Calculated properties

Q: What does PBEsol ΔSCF on r²SCAN+rVV10 geometries give for a Br atom (bonded to Zr of the surface) of reacted HBr (split into Br (on Zr) and H (on O)) on bare monoclinic ZrO2(-111) (coverage 0.75 per nm²) (remark: not checked against measurements; other products may be lower)?
A: The core-level Br 3d5/2 binding-energy shift (relative to Br bonded to H in gaseous HBr) is -3.72 eV.